DFT results

r2SCAN ΔSCF on r2SCAN+rVV10 geometries run on clean, distorted cubic TaN(100) surface, surface Ta atom (bonded to 5 N, and to O of the adsorbate; 0.1 Å below the adsorbate-free surface's top heavy atom) beside reacted N2O (split into N2 (on Ta) and O (on Ta)), surface coverage 0.65 nm⁻² (remark: its lab check passed, but had no case like this; the thin slab distorts; the surface is metastable, as it has a lower form; the slab is probably too thin, so it may be 0.4 eV off; other products may be lower) finished: E_B(Ta 4f7/2) − E_B(substrate Ta 4f7/2) = 0.65 eV, initial-state term of ΔE_B(Ta 4f7/2) relative to the substrate line = 0.07 eV, final-state (screening) contribution to the Ta 4f7/2 binding energy shift from the substrate line = 0.58 eV